Computed values

Pt3SSe2Te3 [P3m1], +1% uniaxial deformation along [1-100] | r²SCAN+D3(BJ) (remark: without LO-TO splitting) | highest-frequency Γ mode without LO–TO splitting: 279 1/cm